A neutral vacant O site (Va_O) (site 1 of 2) in La₂NiGaO₆ (C2/m) (40-atom host supercell) was studied in HISS (remark: doubtful), where its net μ_spin per cell equals 4 Bohr magnetons.

Within LDA, substitutional Ga on the Hg site (Ga_Hg) in copper(I) tetraiodomercurate(II) (Cu₂HgI₄) (P-42m) (1 out of 4) (remark: doubtful) is found to have a net μ_spin per cell of 0.472 Bohr magnetons and a largest on-site spin moment of 0.127 Bohr magnetons.

Within r²SCAN, substitutional Hg on the In site (Hg_In) (site 1 of 4) in In₄Al₃PAs₆ (R3m) (1 out of 12) (remark: doubtful) is found to have a net μ_spin per cell of 0.360 Bohr magnetons and a largest on-site spin moment of 0.048 Bohr magnetons.

Within r2SCAN+rVV10, substitutional Sc on the Ba site (Sc_Ba) in Ba₂LaRuO₆ (R-3) (1 out of 6) (remark: not the ground state) is found to have a net μ_spin per cell of 8 Bohr magnetons and a largest on-site spin moment of 1.696 Bohr magnetons.

A neutral interstitial N atom (Nᵢ) in Fe₂GaSi (P4/mmm) (32-atom host supercell) was studied in GGA-PBEsol (remark: doubtful), where its net μ_spin per cell equals 0.000 Bohr magnetons.

A neutral single vacancy (Va_P) (site 4 of 4) in phosphorus (P) (Amm2) (24-atom host supercell) was studied in LDA, where its net μ_spin per cell equals 0.908 Bohr magnetons and its largest on-site spin moment equals 0.413 Bohr magnetons.

Within r²SCAN, a neutral vacant B site (Va_B) (site 2 of 5) in Ga₂AlB₅N₈ (Pm) (32-atom host supercell) is found to have a net μ_spin per cell of 1 Bohr magnetons and a largest on-site spin moment of 0.434 Bohr magnetons.

Within LDA, Pb substituting for As (site 2 of 2) in Cs2As3 (Fmmm) (1 in 18) (remark: doubtful: the moment doesn't fit the electron count, so bands are partly filled on this k-mesh) is found to have a net μ_spin per cell of 0.554 Bohr magnetons and a largest on-site spin moment of 0.241 Bohr magnetons.

Bi substituting for S (site 3 of 3) in HfS3 (P21/m) (1 in 24) was studied in r2SCAN+D3(BJ)-ATM, where its net μ_spin per cell equals 1 Bohr magnetons and its largest on-site spin moment equals 0.287 Bohr magnetons.

P substituting for S in MoSCl3 (P-1) (1 in 8) was studied in r2SCAN+D3(BJ), where its net μ_spin per cell equals 7 Bohr magnetons and its largest on-site spin moment equals 0.762 Bohr magnetons.

Within HSEsol, substitutional Co on the Cu site (Co_Cu) in eta-carbide-type Ti₄Cu₂O (1 out of 8) is found to have a net μ_spin per cell of 10.38 Bohr magnetons and a largest on-site spin moment of 1.679 Bohr magnetons.

Substitutional Si on the Al site (Si_Al) in Rb₂LiAlF₆ (P-3m1) (1 out of 6) was studied in HSE (remark: doubtful), where its net μ_spin per cell equals 0.250 Bohr magnetons and its largest on-site spin moment equals 0.008 Bohr magnetons.